## isolated slab with 8 metal-atom layers built from bulk P42/nmc ZrO₂ in the (112) orientation, indexed with a = 3.6 Å, b = 3.6 Å, c = 5.2 Å, 1 × (O → NH) per 37 Å² on each surface
r²SCAN+rVV10 results
remark: not checked against measurements; the bare film is only metastable
energy change from the bare film (per O replaced by NH, taking up NH3 and giving off H2O, negative if favorable): 0.916 eV

## free-standing (100) slab of antipolar orthorhombic (Pbca) HfO₂ with 6 cation layers, indexed with a = 10.0 Å, b = 5.2 Å, c = 5.0 Å, 2 × (O → NH) per 26 Å² on each surface
PBEsol on r²SCAN+rVV10 geometries results
remark: not checked against measurements; the bare film is only metastable
energy change from the bare film (per O replaced by NH, taking up NH3 and giving off H2O, negative if favorable): 0.765 eV